First-principles data

a substitutional fluorine impurity (F_O) in low-density (5.53 g cm⁻³) amorphous InGaZnO4 (mean over sites) was studied in HISS + transition-state theory with r2SCAN prefactors (remark: a learned potential made the glass; not checked against measurements; a lower hop is often missed; one hop doesn't show how mobile it is), where its log₁₀(k/s⁻¹) for the lowest-barrier F hop to another site, q = +1, 100 °C equals -8.0, its log₁₀(k/s⁻¹) for the lowest-barrier F hop to another site, q = +1, 250 °C equals -2.0 and its log₁₀(k/s⁻¹) for the lowest-barrier F hop to another site, q = +1, 400 °C equals 1.4.

a-In-Ga-O (In:Ga = 1:2) containing an O_i defect (mean over sites) was studied in HISS + transition-state theory with r2SCAN prefactors (remark: a learned potential made the glass; not checked against measurements; it may sooner change its charge at most sites; a lower hop is often missed), where its log₁₀ of the minimum-barrier O–O bond-hopping rate to another pair of O (per s), charge 0, at 100 °C equals -11.6, its log₁₀ of the minimum-barrier O–O bond-hopping rate to another pair of O (per s), charge 0, at 250 °C equals -4.5 and its log₁₀ of the minimum-barrier O–O bond-hopping rate to another pair of O (per s), charge 0, at 400 °C equals -0.5.

an O vacancy with two H inside, in amorphous InGaO (cation ratio In:Ga = 1:5) (mean over sites) was studied in HSE06 + transition-state theory with r2SCAN prefactors (remark: a learned potential made the glass; not checked against measurements), where its log10 of the lowest-barrier reaction rate (per second) from two H on metals to one H on metal and a hydroxyl at 100 °C in charge state 0 equals -1.0, its log10 of the lowest-barrier reaction rate (per second) from two H on metals to one H on metal and a hydroxyl at 250 °C in charge state 0 equals 3.0 and its log10 of the lowest-barrier reaction rate (per second) from two H on metals to one H on metal and a hydroxyl at 400 °C in charge state 0 equals 5.3.

a-In-Hf-O (In:Hf = 5:1) containing an H_i defect (mean over sites) was studied in DD-PBE0 + transition-state theory with r2SCAN prefactors (remark: a learned potential made the glass; not checked against measurements), where its log10 of the intersite proton jump rate in Hz at 100 °C, lowest-barrier hop between O sites, charge state +1 equals 4.7, its log10 of the intersite proton jump rate in Hz at 250 °C, lowest-barrier hop between O sites, charge state +1 equals 7.0 and its log10 of the intersite proton jump rate in Hz at 400 °C, lowest-barrier hop between O sites, charge state +1 equals 8.3.